Simulation summary

zinc-blende AlAs (space group F-43m) was studied in LAK, where its max. Γ phonon freq. (computed cell) equals 392.9 cm-1.
A neutral vacant Nb site (Va_Nb) in TiNbB₂ (space group Amm2) (28-site supercell, all Δμ = 0 relative to the elemental phases) was studied in PBEsol, where its formation enthalpy equals 5.33 eV.
A two-dimensional (2D) nanosheet of LiSbO₂ (space group P4mm) (3 monolayers) was studied in PBE0@PBE, where its electron affinity (EA) equals 2.83 eV.
Within PBE, SnGe (space group Fmmm) (at a (001) biaxial strain of +3%) is found to have a D(E) averaged from about 0.4 eV below to about 0.4 eV above EF of 0.474 states/eV per atom.
Within PBE+U, the (110) surface plane of beta-Mn₂V₂O₇ (space group C2/m) (5.1 Å thick film) (remark: doubtful: it includes the strain energy of another functional's geometry) is found to have a surface energy σ of 0.53 J/m².
Within MACE-MPA-0 (machine-learned potential), the (100) surface plane of SnGeO₄ (space group Pmn2₁) (7.7 Å thick film) is found to have a surface energy σ of 1.65 J/m².
Within PET-OMat-S (machine-learned potential), Ti₄Fe₈SnC₃ (space group Pm3̄m) is found to have a max. Γ phonon freq. (computed cell) of 398.1 cm-1.
CoNiSi2 (space group Pmn21) was studied in PBEsol, where its mean atomic volume equals 11.6 Å3/atom.